Simulation summary

Within r2SCAN, P21/c HfO2 co-doped with 12.5% Al and 6.25% Ce on the cation sublattice, charge-compensated by vacancies on 3.12% of O sites (stress-free, one quasi-random Hf26Al4Ce2O62 cell) is found to have a mean static relative permittivity at constant strain of 18.6, a lowest principal static dielectric constant at constant strain of 16.1, an intermediate principal low-frequency dielectric constant at constant strain, ionic plus electronic of 18.8 and a maximum principal static dielectric constant, strain-clamped of 20.9. tetragonal (P42/nmc) Hf0.5Zr0.5O2 with Fe on 12.5% of the cation sites and compensating vacancies on 3.12% of the O sites (stress-free, one quasi-random Hf14Zr14Fe4O62 cell) was studied in HSE06 (remark: the same calculation in r2SCAN+rVV10 missed its lab check; the tetragonal cell is distorted, and is tetragonal only on average), where its mean static relative permittivity at constant strain equals 27.0, its lowest principal static dielectric constant at constant strain equals 23.0, its intermediate principal low-frequency dielectric constant at constant strain, ionic plus electronic equals 28.7 and its maximum principal static dielectric constant, strain-clamped equals 29.4. Within HSE06, P21/c ZrO2 with 9.38% of the cations replaced by Sr, charge-balanced by O vacancies at 4.69% site concentration (stress-free, one quasi-random Zr29Sr3O61 cell) is found to have a mean static relative permittivity at constant strain of 19.6, a lowest principal static dielectric constant at constant strain of 17.1, an intermediate principal low-frequency dielectric constant at constant strain, ionic plus electronic of 20.2 and a maximum principal static dielectric constant, strain-clamped of 21.5. Within r²SCAN+rVV10, monoclinic ZrO2, space group P21/c, with La on 6.25% and Nb on 6.25% of cation sites (clamped to the polar phase's (001) plane at 0% biaxial strain, in its own lowest orientation, one quasi-random Zr28La2Nb2O64 cell) (remark: not checked against measurements) is found to have a mean static relative permittivity at constant strain of 21.7, a zero-frequency out-of-plane permittivity, strain-clamped, with the long axis along the film normal and an in-plane twofold axis of 17.7, a mean electronic dielectric constant of 5.00, a lowest principal static dielectric constant at constant strain of 17.3, an intermediate principal low-frequency dielectric constant at constant strain, ionic plus electronic of 23.5 and a maximum principal static dielectric constant, strain-clamped of 24.3. Sc-doped monoclinic ZrO2 (P21/c) with 6.25% of cation sites doped, charge-compensating O vacancies on 1.56% of O sites and uncompensated O vacancies on a further 3.12% (stress-free, one quasi-random Zr30Sc2O61 cell) was studied in r²SCAN+rVV10 (remark: not checked against measurements), where its mean static relative permittivity at constant strain equals 19.7, its mean electronic dielectric constant equals 5.44, its lowest principal static dielectric constant at constant strain equals 16.7, its intermediate principal low-frequency dielectric constant at constant strain, ionic plus electronic equals 20.6 and its maximum principal static dielectric constant, strain-clamped equals 21.9. Within r²SCAN+rVV10 with PBEsol's Born charges and ε∞, perovskite BaTiO3 with 1 Y for Ti and 1 Nb for Ti in 8 formula units (lowest arrangement found, stress-free, space group Cm, pseudocubic axes a ≤ b ≤ c, single domain at 0 K and fixed strain) (remark: this method missed its lab check; the cell is polar, so this may be a frozen ferroelectric's response) is found to have an average total (electronic + ionic) dielectric constant of 37.0, a static dielectric constant ε0 in the a direction of 42.8, a static κ along the b axis of 42.8 and a c-axis static κ of 25.4. Within LDA, perovskite (SrTiO3)_8 containing 1 Sr-site La and 1 Ti-site Al (one quasi-random cell, stress-free, space group P1, pseudocubic axes a ≤ b ≤ c, single domain at 0 K and fixed strain) (remark: the same calculation in r2SCAN+rVV10 missed its lab check; the cell is polar, so this may be a frozen ferroelectric's response; omits the quantum motion that keeps real SrTiO3 non-polar) is found to have an average total (electronic + ionic) dielectric constant of 196, a static dielectric constant ε0 in the a direction of 156, a static κ along the b axis of 193 and a c-axis static κ of 238. Within r²SCAN+rVV10, P21/c ZrO2 with 6.25% of the cations replaced by Bi, charge-balanced by O vacancies at 1.56% site concentration (stress-free, one quasi-random Zr30Bi2O63 cell) is found to have a mean static relative permittivity at constant strain of 20.8, a lowest principal static dielectric constant at constant strain of 17.2, an intermediate principal low-frequency dielectric constant at constant strain, ionic plus electronic of 22.0 and a maximum principal static dielectric constant, strain-clamped of 23.2. Within PBEsol, BaZrO3 with the perovskite structure ((111) film at -2% biaxial strain, space group P-1, pseudocubic axes a ≤ b ≤ c, single domain at 0 K and fixed strain) (remark: not checked against measurements) is found to have an average total (electronic + ionic) dielectric constant of 44.9, a static dielectric constant εs normal to the film plane of 48.1, a static dielectric constant ε0 in the a direction of 45.8, a static κ along the b axis of 45.2 and a c-axis static κ of 43.8. a rutile TiO2/HfO2 (110) superlattice (1 and 1 cation planes in turn, stress-free, space group Pm, the ideal rutile cell's axes a ≤ b, single domain at 0 K and fixed strain) was studied in r²SCAN+rVV10 with PBEsol's Born charges and ε∞ (remark: this method missed its lab check; the cell is polar, so this may be a frozen ferroelectric's response; undoped rutile TiO2 comes out much too soft), where its average total (electronic + ionic) dielectric constant equals 64.1, its static permittivity ε⊥ perpendicular to the layers equals 42.1, its static dielectric constant ε0 in the a direction equals 34.6, its static κ along the b axis equals 34.6 and its c-axis static κ equals 123. m-phase Hf0.5Zr0.5O2 (P21/c) with a germanium content of 6.25% of all cations (clamped to the polar phase's (001) plane at +2% biaxial strain, in its own lowest orientation, one quasi-random Hf15Zr15Ge2O64 cell) was studied in r2SCAN (remark: not checked against measurements), where its mean static relative permittivity at constant strain equals 19.4, its static permittivity normal to the film at fixed strain, with its long axis in the film's plane and its twofold axis in the film's plane equals 21.6, its mean electronic dielectric constant equals 4.66, its lowest principal static dielectric constant at constant strain equals 16.7, its intermediate principal low-frequency dielectric constant at constant strain, ionic plus electronic equals 19.8 and its maximum principal static dielectric constant, strain-clamped equals 21.7. Within PBEsol, rutile TiO2 with 1 Zr for Ti in 8 formula units ((110) film at 0% biaxial strain, space group C2/m, the ideal rutile cell's axes a ≤ b, single domain at 0 K and fixed strain) (remark: the same calculation in r2SCAN+rVV10 missed its lab check; for one orientation of the dopants; undoped rutile TiO2 comes out much too soft) is found to have an average total (electronic + ionic) dielectric constant of 236, a static dielectric constant εs normal to the film plane of 223, a static dielectric constant ε0 in the a direction of 195, a static κ along the b axis of 195 and a c-axis static κ of 318.